Task: estimate the r²SCAN+rVV10 result for MoW3S4Se4 (Pm) (-0.75% strain applied along the [010] axis).
Answer: orientationally averaged effective hole mass (harmonic average) 0.758 m_0

Task: estimate the RPBE result for In2O3 (P3121) (remark: doubtful).
Answer: orientationally averaged effective hole mass (harmonic average) 2.027 m_0